Compound & System & Functional & Remark & Result \\
\hline
Al substituting for Si at the NiSi2(110)/Si(110) interface & impurity sheet density 0.8×10¹⁴ cm⁻² & r²SCAN & the reference site may not be converged; an idealized interface; this method failed its lab check & ΔE_seg (bulk Si → interface) -1.87 eV; energy to transfer the dopant from the NiSi2 interior to the interface 0.02 eV \\
H as an interstitial at the interface of Al(001) on Si(001) & 0.42×10¹⁴ per cm² & r²SCAN & the contact is strongly strained; an idealized interface; this method failed its lab check & ΔE_seg (bulk Si → interface) -1.20 eV; ΔE_seg (bulk Al → interface) -0.53 eV \\
C in place of Ge or Si at the interface of Si0.5Ge0.5 on Si(001) & 0.84×10¹⁴ per cm² & r²SCAN & the alloy is an ordered stand-in & ΔE_seg (bulk Si → interface) -0.05 eV; energy to transfer the dopant from the Si0.5Ge0.5 interior to the interface -0.18 eV; change in the band discontinuities (Si0.5Ge0.5 minus silicon) 0.00 eV \\
Si-on-Si0.75Ge0.25(001) heterojunction with Be incorporated on an interfacial Ge or Si lattice site & impurity sheet density 1.66×10¹⁴ cm⁻² & r²SCAN & the alloy is an ordered stand-in & energy to transfer the dopant from the Si0.75Ge0.25 interior to the interface 0.00 eV; ΔE_seg (bulk Si → interface) -0.29 eV; energy to move the impurity from the Si0.75Ge0.25 interior to the silicon interior 0.29 eV \\
Co substituting for Ti at the interface between C49-TiSi2(010) and Si0.5Ge0.5(001) & impurity sheet density 1.62×10¹⁴ cm⁻² & HSE06 & another sort of site lies lower; an idealized interface; the same calculation in r2SCAN failed its lab check & segregation energy referenced to the C49-TiSi2 interior (negative favours the interface) -1.65 eV; n-type SBH modulation by the interfacial dopant, relative to the undoped contact -0.03 eV \\
Sc in place of Ga or In at the interface of In0.5Ga0.5P on GaAs(001) & 0.78×10¹⁴ per cm² & r²SCAN & - & energy to transfer the dopant from the GaAs interior to the interface -0.33 eV; energy to transfer the dopant from the In0.5Ga0.5P interior to the interface 0.12 eV; shift in band alignment of In0.5Ga0.5P with respect to GaAs 0.01 eV \\
Si0.5Ge0.5 on (001) Si with Sn substitution for either Ge or Si at the interface & impurity sheet density 0.84×10¹⁴ cm⁻² & r²SCAN & the alloy is an ordered stand-in & ΔE_seg (bulk Si → interface) -0.04 eV; energy to transfer the dopant from the Si0.5Ge0.5 interior to the interface -0.01 eV; change in the band discontinuities (Si0.5Ge0.5 minus silicon) 0.00 eV \\
Te-doped MoSi2(110)/Si(111) interface (Te on Si site) & impurity sheet density 1.95×10¹⁴ cm⁻² & r²SCAN & the contact is strongly strained; a lone dopant may differ; an idealized interface; this method failed its lab check & ΔE_seg (bulk Si → interface) -1.73 eV; energy to transfer the dopant from the MoSi2 interior to the interface -3.52 eV \\